ZrO2 (polar orthorhombic Pca2₁) doped with Y on 6.25% of the cation sublattice and charge-balanced by vacancies on 1.56% of O sites, (111) film at +1% biaxial strain, one quasi-random Zr30Y2O63 cell, single domain, axis 1 the long one and 3 along the polarization as counted from fluorite by DFT-PBEsol (remark: not checked against measurements) → elastic tensor component C44 73 GPa, elastic tensor component C55 63 GPa, elastic tensor component C66 98 GPa
one aluminum atom on free-standing monolayer 1H-MoSe2 with one molybdenum vacancy by r2SCAN+rVV10 (remark: this method missed its lab check) → E_ads at the most favorable site, referenced to the isolated atom, positive for binding 7.18 eV, energy at the most stable site relative to bulk Al -3.44 eV, ΔE_min (ref. adatom on pristine sheet) -5.81 eV